harmonic transition-state theory on r²SCAN+rVV10//rev-vdW-DF2 predicts that the reaction Ru(acac)3* + O* → Ru(acac)2* + CH3C(O)2CHC(CH3)O* on Ru(0001) (acac: acetylacetonate) (remark: the same calculation in rev-vdW-DF2 missed its lab check on barriers; the saddle is only one stage's, and another may be higher; DFT didn't follow the whole path) has a log10 of the backward rate constant in site⁻¹ s⁻¹ at 300 °C and unit coverages of -1.5.

harmonic transition-state theory on RPBE//rev-vdW-DF2 gives the reaction Rh(MeCp)(chd)* → Rh(cyclo[C(CH2)CHCHCHCH])(chd)* + H* on Rh(111) (chd: 1,3-cyclohexadiene) a log10 of the backward rate constant in site⁻¹ s⁻¹ at 300 °C and unit coverages of 0.9 and a log10 of the reactive uptake coefficient per gas-surface collision at T = 300 °C of -12.7.

harmonic transition-state theory on rev-vdW-DF2 predicts that bond scission in SiBr2* yielding SiBr* + Br* on hexagonal MoSi2(10-11) terminated by Si atoms (remark: this method missed its lab check on barriers; the surface itself rearranges) has a log10 of the backward rate constant in site⁻¹ s⁻¹ at 300 °C and unit coverages of 6.3.

harmonic transition-state theory on rev-vdW-DF2 predicts that the reaction HF* → F* + H* on Al-terminated θ-CuAl2(001) precovered with 10.9 F per nm² (1.46 nm² cell) (remark: this method missed its lab check on clean surfaces' barriers; the surface itself rearranges; the layer has a lower arrangement that the search missed; the barrier may be too high, as the path starts above the reactants' lowest state; counts from the reactant's rearranged layer; the top may be too high, as its layer is in a higher form than the reactant's; the search may have missed a lower arrangement of the layer; may include a further rebuilding of the surface; the saddle is mainly another motion than the bond's breaking) has a log10 of the backward rate constant in site⁻¹ s⁻¹ at 300 °C and unit coverages of -10.5.

harmonic transition-state theory on optB88-vdW//rev-vdW-DF2 predicts that BH2I* dissociation to BHI* + H* at the (111) surface of copper (remark: the same calculation in rev-vdW-DF2 missed its lab check on barriers; only an estimate, as no saddle converged; a reactant or product has no intact minimum) has a log10 of the backward rate constant in site⁻¹ s⁻¹ at 300 °C and unit coverages of 7.4.

harmonic transition-state theory on optB88-vdW//rev-vdW-DF2 gives the reaction TiCl3* → TiCl2* + Cl* on Si-terminated C54-TiSi2(111) precovered with 13.2 Si per nm² (1.36 nm² cell) (remark: the same calculation in rev-vdW-DF2 missed its lab check on clean surfaces' barriers; the surface itself rearranges; an adsorbed state may be short-lived; the search may have missed a lower arrangement of the layer) a log10 of the backward rate constant in site⁻¹ s⁻¹ at 300 °C and unit coverages of 5.0.

harmonic transition-state theory on optB88-vdW//rev-vdW-DF2 predicts that the elementary step Al(C2H5)3* + TiCl4* → Al(C2H5)3Cl* + TiCl3* on Al-terminated Al3Ti(110) (remark: the same calculation in rev-vdW-DF2 missed its lab check on barriers; only an estimate, as no saddle converged; a reactant or product has no intact minimum) has a log10 of the backward rate constant in site⁻¹ s⁻¹ at 300 °C and unit coverages of 5.7.

harmonic transition-state theory on RPBE//rev-vdW-DF2 gives the reaction MoO2F2* + B* → MoO2F* + BF* on Mo(110) (remark: the barrier may be too low, as DFT didn't follow the whole path) a log10 of the backward rate constant in site⁻¹ s⁻¹ at 300 °C and unit coverages of 1.4.